Computed values

DFT (PBEsol) gives Y6NbO12 in R-3 a formation energy from the elements of -3.4 eV per atom.

hybrid DFT (HSE06) predicts that trigonal SnNbSSe3 in P3m1, trigonal (remark: doubtful: it includes the strain energy of another functional's geometry) has a formation energy from the elements of -0.5 eV per atom.

SCAN+rVV10 gives tetragonal intermetallic VAu2 in I4/mmm, tetragonal (remark: not the ground state) a formation energy from the elements of -0.3 eV per atom.

optB88-vdW gives tetragonal intermetallic La2PdCu in P4/mmm, tetragonal a formation energy from the elements of -0.5 eV per atom.